## LiHfRhPb [F-43m]
PET-OMAD-S (machine-learned potential) results
shear modulus (Hill average): 48.70 GPa
Young's modulus (Hill average): 129.4 GPa
elastic constant C11: 163.9 GPa
elastic constant C12: 106.1 GPa
elastic constant C44: 69.03 GPa
Poisson's ratio (Hill average): 0.328

## ordered In0.5Al0.5ScSb2 [R3m]
hybrid DFT (HSE06) results
theoretical band gap: 1.06 eV